hybrid DFT (HSE06) predicts that Rb3VSe4 (Pnma) has a calculated minimum direct band gap of 2.21 eV and a calculated electronic band gap E_g with SOC included of 2.19 eV.